First-principles data

Crystal	Symmetry	System	Functional	Remark	Result
MoSi2-type Au2Al	-	-	hybrid DFT (HSE06)	-	D(E) averaged from about 0.4 eV below to about 0.4 eV above EF 0.203 states/eV per atom
PdAu6	P4/mmm	Hg substituting for Au (10-fold site), 1 in 24	DFT (r2SCAN)	-	D(E) averaged from about 0.4 eV below to about 0.4 eV above EF 0.274 states/eV per atom
SrCuSb	P63/mmc	-	LDA+SOC	-	D(E) averaged from about 0.4 eV below to about 0.4 eV above EF 0.254 states/eV per atom
Ni3C	R-3c	-	DFT (LDA)	-	D(E) averaged from about 0.4 eV below to about 0.4 eV above EF 0.623 states/eV per atom
SnSi4C2Ge3	Cm	Al substituting for Si (next to 2 C), 1 in 12	DFT (r2SCAN)	-	D(E) averaged from about 0.4 eV below to about 0.4 eV above EF 0.102 states/eV per atom
NbPd9Ag2	P4/mmm	neutral Pd-on-Ag antisite, 24-atom cell	r2SCAN+D3(BJ)	-	D(E) averaged from about 0.4 eV below to about 0.4 eV above EF 0.803 states/eV per atom
Co2Al5	P63/mmc	vanadium on the aluminum site (next to 6 Al and 6 Co), 1 in 20	r2SCAN+rVV10	-	D(E) averaged from about 0.4 eV below to about 0.4 eV above EF 0.313 states/eV per atom
FeGeO3 clinopyroxene	-	-	DFT (PBEsol)	-	D(E) averaged from about 0.4 eV below to about 0.4 eV above EF 0.190 states/eV per atom; spin polarization P close to the Fermi level -95.10 %; maximum local spin moment 3.450 μ_B
Ti3Nb3Ir2	R32	-	MS-PBEl	-	D(E) averaged from about 0.4 eV below to about 0.4 eV above EF 0.832 states/eV per atom
Co7Cu	Fm-3m	neutral cobalt-on-copper antisite defect (Co_Cu), 32-atom cell	DFT (PBEsol)	-	D(E) averaged from about 0.4 eV below to about 0.4 eV above EF 1.139 states/eV per atom; spin polarization P close to the Fermi level -64.16 %; cell spin magnetic moment 46.9 μ_B; maximum local spin moment 1.671 μ_B
TiRhAl5	P4/mmm	-	optB86b-vdW	-	D(E) averaged from about 0.4 eV below to about 0.4 eV above EF 0.405 states/eV per atom
Ca2Pd3Ga	R-3m	-	r2SCAN+SOC	-	D(E) averaged from about 0.4 eV below to about 0.4 eV above EF 0.371 states/eV per atom
Au5Ag	P4/mmm	magnesium on the silver site (Mg_Ag), 1 in 4	DFT (r2SCAN)	-	D(E) averaged from about 0.4 eV below to about 0.4 eV above EF 0.278 states/eV per atom
UNi4Zn	F-43m	indium on the zinc site (In_Zn), 1 in 4	PBEsol+SOC	-	D(E) averaged from about 0.4 eV below to about 0.4 eV above EF 1.297 states/eV per atom
Mg2Rh6C	Fm-3m	-	r2SCAN+SOC	-	D(E) averaged from about 0.4 eV below to about 0.4 eV above EF 0.722 states/eV per atom
Ti2CSb	R-3m	-	r2SCAN+SOC	-	D(E) averaged from about 0.4 eV below to about 0.4 eV above EF 0.785 states/eV per atom
ordered Hf4.5Ti0.5In	P4/mmm	-	DFT (PBEsol)	-	D(E) averaged from about 0.4 eV below to about 0.4 eV above EF 1.051 states/eV per atom
Sr8Pd5Au	I-4	neutral gold-on-palladium antisite defect (Au_Pd) (site 2 of 2), 28-atom cell	DFT (r2SCAN)	-	D(E) averaged from about 0.4 eV below to about 0.4 eV above EF 0.484 states/eV per atom
Zr6MnSn2	P-62m	neutral Mn-on-Sn antisite, 27-atom cell	HISS	doubtful: the cells may be in different spin or electronic states, so their differences needn't come from the stated change	D(E) averaged from about 0.4 eV below to about 0.4 eV above EF 0.649 states/eV per atom; spin polarization P close to the Fermi level 4.67 %; cell spin magnetic moment 10 μ_B
Ba3RuCu2O9	P-3m1	-	BEEF-vdW	-	D(E) averaged from about 0.4 eV below to about 0.4 eV above EF 0.495 states/eV per atom; spin polarization P close to the Fermi level 37.38 %; maximum local spin moment 0.824 μ_B
Pd3AuCu4Sn4	I4mm	-	DFT (LDA)	doubtful	D(E) averaged from about 0.4 eV below to about 0.4 eV above EF 0.415 states/eV per atom
Cr4VTe8	P-3m1	arsenic on the tellurium site (As_Te) (4-fold site), 1 in 16	DFT (PBEsol)	-	D(E) averaged from about 0.4 eV below to about 0.4 eV above EF 0.569 states/eV per atom; spin polarization P close to the Fermi level 55.39 %; cell spin magnetic moment 24.12 μ_B; maximum local spin moment 2.926 μ_B
MgLa2Pt3Sn4	C222	bismuth on the tin site (Bi_Sn) (site 3 of 3), 1 in 12	hybrid DFT (HSE06)	-	D(E) averaged from about 0.4 eV below to about 0.4 eV above EF 0.300 states/eV per atom
TaNi9Sb2	P4/mmm	-	optB88-vdW	-	D(E) averaged from about 0.4 eV below to about 0.4 eV above EF 0.661 states/eV per atom
Y2PdGa7	P-4m2	aluminum on the gallium site (Al_Ga) (site 2 of 5), 1 in 28	DFT (PBEsol)	-	D(E) averaged from about 0.4 eV below to about 0.4 eV above EF 0.317 states/eV per atom
MgZrZnSn	P-1	-	DFT (r2SCAN)	-	D(E) averaged from about 0.4 eV below to about 0.4 eV above EF 0.345 states/eV per atom; modulus of rigidity (Hill average) 56.82 GPa; isotropic Young's modulus in the Voigt–Reuss–Hill (VRH) scheme 139.8 GPa; Hill-averaged Poisson ratio 0.230; vL (polycrystal) 5.048 km/s; polycrystalline transverse sound velocity 2.988 km/s
Hf2Zr2C3	P-1	neutral missing carbon atom (V_C) (next to 4 Hf and 2 Zr), 28-atom cell	DFT (PBEsol)	-	D(E) averaged from about 0.4 eV below to about 0.4 eV above EF 0.373 states/eV per atom
FeRh2Pt	P4/mmm	-	hybrid DFT (HSE06)	-	D(E) averaged from about 0.4 eV below to about 0.4 eV above EF 0.465 states/eV per atom; spin polarization P close to the Fermi level 14.41 %; maximum local spin moment 3.708 μ_B
PtPd6Cu	Fm-3m	neutral Cu vacancy, 32-atom cell	DFT (LDA)	-	D(E) averaged from about 0.4 eV below to about 0.4 eV above EF 1.403 states/eV per atom
CsAgF3	Cmmm	-	hybrid DFT (HSE06)	-	D(E) averaged from about 0.4 eV below to about 0.4 eV above EF 0.211 states/eV per atom
PtPd9Sn2	P4/mmm	bismuth on the tin site (Bi_Sn), 1 in 4	DFT (r2SCAN)	-	D(E) averaged from about 0.4 eV below to about 0.4 eV above EF 0.863 states/eV per atom
BaSrCa2Pt	P4/mmm	neutral Ca-on-Ba antisite, 30-atom cell	DFT (PBEsol)	-	D(E) averaged from about 0.4 eV below to about 0.4 eV above EF 0.780 states/eV per atom